{"formula": "intermetallic FeNi₃Al₄", "sg": "P4/mmm", "case": "+2.4% (100) biaxial strain", "xc": "SCAN+rVV10", "near-Fermi-level density of states (DOS, window half-width ≈ 0.2 eV) [states/eV per atom]": 0.569, "elastic strain energy [meV per atom]": 11.96, "mean in-plane stress σ∥ (positive = tensile) [GPa]": 6.973}
{"formula": "intermetallic CoPd₅", "sg": "P6̄2m", "case": "(101̄0) plane strained biaxially by +2.25%, remaining dimensions unchanged", "xc": "DFT (PBEsol)", "near-Fermi-level density of states (DOS, window half-width ≈ 0.2 eV) [states/eV per atom]": 1.438, "spin polarization near EF [%]": -71.58, "largest atomic spin magnetic moment [μB]": 2.253, "elastic strain energy [meV per atom]": 18.95, "mean in-plane stress σ∥ (positive = tensile) [GPa]": 8.985}
{"formula": "intermetallic Zr₂TaRh", "sg": "P4/mmm", "case": "using the Ti₂TaRh cell parameters", "xc": "hybrid DFT (HSE06)", "near-Fermi-level density of states (DOS, window half-width ≈ 0.2 eV) [states/eV per atom]": 0.611, "average Fermi velocity [10⁵ m/s]": 5.246}
{"formula": "Zr3SnO", "sg": "Pm-3m", "xc": "SCAN+rVV10", "near-Fermi-level density of states (DOS, window half-width ≈ 0.2 eV) [states/eV per atom]": 1.332}
{"formula": "intermetallic MgRh₂In", "sg": "Fm3̄m", "xc": "r2SCAN+SOC", "near-Fermi-level density of states (DOS, window half-width ≈ 0.2 eV) [states/eV per atom]": 0.319, "average Fermi velocity [10⁵ m/s]": 7.244}
{"formula": "WZrSi2", "sg": "P21/m", "xc": "optPBE-vdW", "near-Fermi-level density of states (DOS, window half-width ≈ 0.2 eV) [states/eV per atom]": 0.417}
{"formula": "hafnium niobium carbide HfNbC", "sg": "R3m", "case": "using the TiNbC cell parameters", "xc": "optB88-vdW", "near-Fermi-level density of states (DOS, window half-width ≈ 0.2 eV) [states/eV per atom]": 0.661, "average Fermi velocity [10⁵ m/s]": 3.805}
{"formula": "intermetallic WCo₄Al₃", "sg": "I4/mmm", "xc": "PBEsol+SOC", "near-Fermi-level density of states (DOS, window half-width ≈ 0.2 eV) [states/eV per atom]": 0.531, "largest atomic spin magnetic moment [μB]": 0.728, "largest magnitude of the atomic orbital moment μL [μB]": 0.035}
{"formula": "CaLaPdAu", "sg": "F-43m", "xc": "revTPSS", "near-Fermi-level density of states (DOS, window half-width ≈ 0.2 eV) [states/eV per atom]": 0.603, "average Fermi velocity [10⁵ m/s]": 5.797}
{"formula": "intermetallic MnAl", "sg": "Pm3̄m", "xc": "optB88-vdW+SOC", "near-Fermi-level density of states (DOS, window half-width ≈ 0.2 eV) [states/eV per atom]": 1.165, "largest atomic spin magnetic moment [μB]": 1.946, "largest magnitude of the atomic orbital moment μL [μB]": 0.044, "experimental value": "MnAl (τ, P4/mmm): ordered moment 1.94 μB (for Mn)"}
{"formula": "hafnium silicide Hf₃Si₂", "sg": "P4/mbm", "xc": "hybrid DFT (HSE06)", "near-Fermi-level density of states (DOS, window half-width ≈ 0.2 eV) [states/eV per atom]": 0.473}
{"formula": "intermetallic TaRuIrRh", "sg": "Pmmm", "case": "using the TaRuIrCo cell parameters", "xc": "SCAN+rVV10", "near-Fermi-level density of states (DOS, window half-width ≈ 0.2 eV) [states/eV per atom]": 0.609, "average Fermi velocity [10⁵ m/s]": 5.465}